rev-vdW-DF2 gives a sheet of BN (Fmm2) (4 layers) an ionization potential of 5.86 eV.
PBE predicts that the (010) surface plane of diaspore (HAlO2) (Pnma) (thickness t = 4.3 Å) has an ionization potential of 8.49 eV.
LDA gives a thin film exposing the (10-10) face of ZnTe (≈11-Å-thick layer) an ionization potential of 5.44 eV.
PBEsol predicts that the (110) surface plane of Be3ZnO4 (Amm2) (thickness t = 6.4 Å) has an ionization potential of 6.07 eV.
PBE+rVV10L predicts that the (001) surface plane of reidite (ZrSiO4) (thickness t = 10.6 Å) has an ionization potential of 7.40 eV.
HSEsol predicts that the (010) surface plane of In4AlGaAs6 (Cm) (thickness t = 18.9 Å) has an ionization potential of 5.23 eV.
HSE06@PBE predicts that the (010) surface plane of baddeleyite-type HfO2 (thickness t = 10.3 Å) has an ionization potential of 4.85 eV.
PBE predicts that the (100) surface plane of SrBiO2Br (Cmcm) (thickness t = 5.9 Å) has an ionization potential of 6.19 eV.